r²SCAN+rVV10 predicts that GaN (wurtzite), Be content 12.5% and Hf content 12.5% of cation sites (fully relaxed Ga36Be6Hf6N48 supercell, one special quasi-random structure) has a mean Born effective charge of Ga, ⊥ c of 2.67 e, a mean Z*_∥(Ga), parallel to c of 2.80 e, a mean Born effective charge of Hf, ⊥ c of 3.52 e, a mean Z*_∥(Hf), parallel to c of 4.25 e, a mean Born effective charge of Be, ⊥ c of 1.87 e and a mean Z*_∥(Be), parallel to c of 1.92 e.

r²SCAN+rVV10 gives O-deficient, Ga-doped monoclinic Hf0.5Zr0.5O2 (P21/c), 6.25% of cation sites holding Ga and 1.56% of O sites empty for charge neutrality (lattice-matched to the polar phase's (001) plane under +2% biaxial strain, own minimum-energy orientation, cation disorder from a single Hf15Zr15Ga2O63 SQS) a Born effective charge Z* of Ga (average) of 3.48 e, a Born effective charge Z* of Hf (average) of 5.13 e, a Born effective charge Z* of Zr (average) of 5.22 e and a Born effective charge Z* of O (average) of -2.58 e.

r²SCAN+rVV10 predicts that monoclinic (P21/c) ZrO2 with Ga on 12.5% of the cation sites and Ta on 12.5% of the cation sites (stress-free, one quasi-random Zr24Ga4Ta4O64 cell) has a Born effective charge Z* of Ga (average) of 3.64 e, a Born effective charge Z* of Zr (average) of 5.30 e, a Born effective charge Z* of Ta (average) of 6.24 e and a Born effective charge Z* of O (average) of -2.61 e.

r²SCAN+rVV10 predicts that tetragonal Hf0.5Zr0.5O2:Ga,Ta (P42/nmc, 12.5% Ga and 12.5% Ta relative to all cations) (fully relaxed Hf12Zr12Ga4Ta4O64 supercell, one special quasi-random structure) (remark: the tetragonal cell is distorted, and is tetragonal only on average; the cell is held, and may deform if free) has a Born effective charge Z* of Ga (average) of 3.46 e, a Born effective charge Z* of Hf (average) of 5.27 e, a Born effective charge Z* of Zr (average) of 5.34 e, a Born effective charge Z* of Ta (average) of 6.25 e and a Born effective charge Z* of O (average) of -2.60 e.